{"formula": "ZrZn5", "sg": "P6/mmm", "xc": "DFT (r2SCAN)", "electrons per atom (filled shells, Zr 4d)": 3.7, "band centre from the Fermi level (filled shells, Zr 4d) [eV]": -1.78, "electrons per atom (filled shells, Zn 3d)": 10, "band centre from the Fermi level (filled shells, Zn 3d) [eV]": -7.85}
{"formula": "Ca1 Cu1", "sg": "P6_3/mmc, no. 194", "xc": "r2SCAN+rVV10", "electrons per atom (filled shells, Cu 3d)": 9.9, "band centre from the Fermi level (filled shells, Cu 3d) [eV]": -3.20}
{"formula": "Ba1 O4 Sc1 Y1", "sg": "Pnma, no. 62", "xc": "DFT (r2SCAN)", "electrons per atom (filled shells, Ba 5p)": 5.9, "band centre from the valence band top (filled shells, Ba 5p) [eV]": -10.84, "electrons per atom (filled shells, Y 4d)": 1.2, "band centre from the valence band top (filled shells, Y 4d) [eV]": -2.22, "electrons per atom (filled shells, Sc 3d)": 1.3, "band centre from the valence band top (filled shells, Sc 3d) [eV]": -2.27}
{"formula": "Ag1 Br8 Cs1 Fe2", "sg": "P-3, no. 147", "xc": "r2SCAN+U+rVV10", "electrons per atom (filled shells, Cs 5p)": 6.0, "band centre from the valence band top (filled shells, Cs 5p) [eV]": -7.06, "electrons per atom (filled shells, Ag 4d)": 9.9, "band centre from the valence band top (filled shells, Ag 4d) [eV]": -2.08, "electrons per atom (filled shells, Fe 3d)": 5.9, "band centre from the valence band top (filled shells, Fe 3d) [eV]": -5.80}